DFT results

| Formula | Space group | Method | Result |
|---|---|---|---|
| TbHo2TmN4 | P2/m | r2SCAN | mean electron effective mass 0.19 m_e |
| CsCr5S8 | No. 12 | r2SCAN | largest spin moment within a sphere 2.75 μB |